Calculated properties

Stillinger-Weber (force field) predicts that Cd5ZnS5Se in P31m has a bulk modulus K of 64 GPa.
DFT (r2SCAN) gives ordered In0.5Ga0.5Sb in P4/mmm, tetragonal an a-axis length of 3.824 angstrom, a c of 7.023 angstrom, a ρ of 6.921 g cm⁻³ and an avg. NN distance r_NN of 3.102 angstrom.
DFT (PBEsol) gives Co4 Nb1 Ti1 in F-43m, cubic (biaxial ε_∥ = +2.4%, (111) plane) (remark: doubtful) an energy relative to the unstrained structure of 17.83 meV/atom.
r²SCAN+D3(BJ) predicts that HfPtSe4 in P2/m has a computed E_g^dir of 0.787 eV.
DFT (PBEsol) gives Cd1 N2 Si1 in R3m, rhombohedral an a-axis length of 3.133 angstrom, a c of 17.13 angstrom, a ρ of 5.766 g cm⁻³, an avg. NN distance r_NN of 1.833 angstrom, a d_min(Si–first shell) of 1.631 angstrom and a longest Si–neighbour distance in the first coordination sphere of 1.631 angstrom.
GFN1-xTB (tight binding) predicts that Si5C4Sn in R3m has a lowest q = 0 optical phonon frequency ν_opt (minus sign if imaginary) of 72.60 cm^-1.
DFT (LDA) gives rhombohedral BiFeO3 in R3c, rhombohedral (biaxial ε_∥ = +1%, (0001) plane) a net magnetic moment μ of 0.00 μB per atom. When BiFeO3 (perovskite) is measured, the saturation moment per atom is 0.01 μB (in a saturating field, 5 K, weak ferromagnetism of canted antiferromagnet, epitaxial film, SQUID magnetometry).
PET-MAD-S 1.6 (machine-learned potential) predicts that Cs1 O1 in Immm, orthorhombic (biaxially strained by +2% in the (100) plane, cell otherwise fixed) has an energy relative to the unstrained structure of 3.489 meV/atom and an average in-plane normal stress (+ tensile, − compressive) of 0.936 GPa.
PBE+U gives Cr1 F7 Li2 Mg1 in Ima2, orthorhombic a largest atomic spin magnetic moment of 2.910 Bohr magnetons.
DFT (r2SCAN) gives Hf1 N1 in P63/mmc, hexagonal (biaxial ε_∥ = +0.5%, (0001) plane) a total DOS at the Fermi energy of 0.256 states/eV per atom.
DFT (LDA) gives La1 Ni2 Sn2 in I4/mmm, tetragonal (at 4 GPa) a DOS near E_F (about ±0.2 eV) of 0.761 states/eV per atom.
MACE-MPA-0 (machine-learned potential) gives Ta3V2N5 in Amm2 (remark: without LO-TO splitting) a maximum zone-center phonon frequency (no LO-TO splitting) of 501 cm^-1.
rSCAN predicts that ordered In0.5Ga0.5P0.5As0.5 in R3m, rhombohedral (remark: doubtful: it includes the strain energy of another functional's geometry) has a ΔE_f of -0.36 eV per atom.
DFT (PBE) gives Al1 As3 In2 in P3m1, trigonal (uniaxial strain ε = -1.2% along [11-20]) an energy relative to the unstrained structure of 0.872 meV/atom and a uniaxial stress σ (positive in tension) of -0.888 GPa.
Stillinger-Weber (force field) gives ordered CdSe0.75S0.25 in P-43m, cubic (biaxial ε_∥ = +0.5%, (001) plane) an atomic volume of 27.1 Å^3/atom.
DFT (PBE) gives Y3InN4 in C2/c an atomic volume of 14.4 Å^3/atom.
DFT (r2SCAN) predicts that VReS3Te in P3m1 has a net magnetic moment μ of 0.24 μB per atom.
PBE+D3(BJ) predicts that ordered Mg0.5Zn0.5O in P3m1, trigonal (biaxial ε_∥ = -0.8%, (0001) plane) has a computed E_g of 1.52 eV. Experimentally, Mg0.5Zn0.5O (alloy) has a band gap of 4.5 eV (film, metastable solid solution).
optB88-vdW predicts that Mo2STe3 in Imm2 (+0.5% biaxial strain in the (010) plane) has an energy relative to the unstrained structure of 0.635 meV/atom and an average in-plane normal stress (+ tensile, − compressive) of 0.795 GPa.
DFT (PBE) predicts that CsHSO4 in P21/c (-0.5% biaxial strain in the (100) plane) has an electron effective mass of 0.51 m0.
DFT (r2SCAN) gives Lu8 Te1 in P-62m, hexagonal (uniaxial strain ε = -1% along [11-20]) a strain averaged over the two transverse directions of 0.230 %.
rev-vdW-DF2 gives ordered WHfSe0.5S0.5Te3 in Pm, monoclinic an atomic volume of 26.1 Å^3/atom.
DFT (PBEsol) predicts that ordered In0.75Ga0.25P0.25Sb0.75 in Pmm2, orthorhombic (biaxial ε_∥ = +2.25%, (001) plane) has an energy relative to the unstrained structure of 6.312 meV/atom and an average in-plane normal stress (+ tensile, − compressive) of 1.383 GPa.
HSE06@PBE predicts that B1 Be2 H2 K1 O3 in R32, rhombohedral has a computed E_g of 5.99 eV.